Within r2SCAN meta-GGA, AgHf₃Mn₂ (P4/mmm) (remark: doubtful: two programs disagree under PBEsol) is found to have an extinction coefficient k at 193 nm of 2.606.

Within HSE06 hybrid DFT, TlAlW2O8 (P-3m1) (remark: doubtful: two programs disagree under PBEsol) is found to have an extinction coefficient k at 193 nm of 0.157.

Within r2SCAN meta-GGA, CsIO₂ (C2/c) is found to have an extinction coefficient k at 193 nm of 0.475.

Hf2Ir2Co2ZnIn (P-4m2) was studied in r2SCAN meta-GGA (remark: doubtful: two programs disagree under PBEsol), where its extinction coefficient k at 193 nm equals 2.207.

As₂LaNa₃ (P3̄m1) was studied in DFT (PBEsol), where its extinction coefficient k at 193 nm equals 1.734.

KNbO₃ (Pm3̄m) (-1% axial strain in the [001] direction) was studied in r2SCAN meta-GGA (remark: doubtful: two programs disagree under PBEsol), where its extinction coefficient k at 193 nm equals 0.299.

Within r2SCAN meta-GGA, Ga₃In₃PSb₅ (Pmm2) is found to have an extinction coefficient k at 193 nm of 2.308.

Within r2SCAN meta-GGA, scheelite-type LuO₄V (I4₁/a) (remark: doubtful: two programs disagree under PBEsol) is found to have an extinction coefficient k at 193 nm of 1.270.

AlO₃Ti (R3m) was studied in DFT (PBEsol), where its extinction coefficient k at 193 nm equals 1.370.

Within WC, HLaSe (P6̄m2) is found to have an extinction coefficient k at 193 nm of 2.506.

Within DFT (PBEsol), CuSiPS (R3m) is found to have an extinction coefficient k at 193 nm of 2.351.

Within EV93, AlInO₈W₂ (P3̄m1) is found to have an extinction coefficient k at 193 nm of 1.393, an orientationally averaged refractive index in the long-wavelength limit of 1.777 and a birefringence Δn (ne − no) of -0.043.

Ba₂O₇P₂ (C2/m) was studied in DFT (PBEsol), where its extinction coefficient k at 193 nm equals 0.190.

Within PBEsol+D3, Ga2SiSe (I-42d) is found to have an extinction coefficient k at 193 nm of 2.448.

Within r2SCAN meta-GGA, Hf₂O₈SiZr (P4̄2m) (remark: doubtful: two programs disagree under PBEsol) is found to have an extinction coefficient k at 193 nm of 0.558.

HfTa2WO10 (P4) (at 10 GPa) was studied in r2SCAN meta-GGA (remark: doubtful: two programs disagree under PBEsol), where its extinction coefficient k at 193 nm equals 1.060.

Co₂NbPb (Fm3̄m) was studied in DFT (PBEsol) (remark: doubtful: two programs disagree under PBEsol), where its extinction coefficient k at 193 nm equals 2.305.

Ac₂HfN₂Se₂ (I4/mmm) was studied in DFT (PBEsol), where its extinction coefficient k at 193 nm equals 2.281.

Within DFT (PBEsol), Ca₂I₂MgO₂ (C2/m) is found to have an extinction coefficient k at 193 nm of 1.879.

F₃HgTl (Pm3̄m) was studied in DFT (PBEsol), where its extinction coefficient k at 193 nm equals 0.699, its orientationally averaged refractive index in the long-wavelength limit equals 1.950 and its birefringence Δn (ne − no) equals 0.000.

Pb4CdS5 (I4/mmm) was studied in DFT (PBEsol), where its extinction coefficient k at 193 nm equals 1.659.

Within DFT (PBEsol), KSbSr (P4/nmm) is found to have an extinction coefficient k at 193 nm of 1.125.